First-principles data

bare Rh(111) slab, surface Rh atom (bonded to 9 Rh, and to Zn of the adsorbate; level with the adsorbate-free surface's top heavy atom; one of 3 alike) beside the adsorbed product of the step ZnEt2 → ZnEt* + Et*, adsorption density 1.01 nm⁻² / r²SCAN ΔSCF on r²SCAN+rVV10 geometries (remark: its lab check passed, but had no case like this; the product may have lower forms) / Rh 3d5/2 XPS peak position on a Fermi-referenced binding-energy scale calibrated with one measured line 306.80 eV / Rh 3d5/2 binding energy shift relative to the substrate peak -0.42 eV / initial-state term of ΔE$_{B}$(Rh 3d5/2) relative to the substrate line -0.49 eV / Rh 3d5/2 final-state shift vs. the substrate line 0.07 eV